Computed values

At the HSE06 level, Ga2Al4As5P (space group #156) shows an onset energy of strong light absorption (abs. coeff. 10/μm) of 3.295 eV, a reflectance at 589 nm of 27.98 %, a real part of the complex refractive index at 589 nm of 3.245, a 589 nm extinction coefficient of 0.064, a real part of the complex refractive index at 193 nm of 1.905 and a 193 nm extinction coefficient of 3.033.
At the LDA level, MoVSSe3 (space group #156) (remark: doubtful: it includes the strain energy of another functional's geometry) shows an E_f of -0.68 eV/atom.
According to PBEsol+DMFT, layered perovskite Sr2RuO4 (at 5 GPa) has a largest long-lived d-shell local moment in the paramagnetic state of 0.761 μB, a largest instantaneous d-shell magnetic moment of 1.706 μB and an effective mass enhancement of 1.824.
At the SevenNet-l3i5 (machine-learned potential) level, Y4IrNi3 (space group #139) shows a min. optical phonon freq. at Γ (imag. as negative) of 37.30 cm-1.
At the r²SCAN level, Yb2H3Br (space group #164) shows a conduction-band effective mass of 0.42 m₀.
According to EAM (force field), CoPdNi4 (space group #12) (-1.5% strain applied along the [100] axis) has a cell volume per atom of 11.6 Å³ per atom.
At the r²SCAN level, MgPb4Se5 (space group R-3m) shows a calculated electronic band gap of 0.58 eV.
At the GGA-PBEsol level, double perovskite LiLa2TaO6 shows a GH of 55.45 GPa, a Hill-averaged Young's modulus of 141.0 GPa, a VRH Poisson's ratio of 0.272, a longitudinal wave velocity of the polycrystalline aggregate of 4.907 km/s and an isotropic aggregate VS of 2.748 km/s.